hexagonal La₂O₃, complex of an aluminum-on-lanthanum substitution and a germanium-on-lanthanum substitution (AlLa–GeLa), charge -1, C1 but nearly Cs symmetry; DFT-r2SCAN; average Al–O bond length over 4 bonds to the defect Al: 1.799 Å; total spin magnetic moment: 0 μB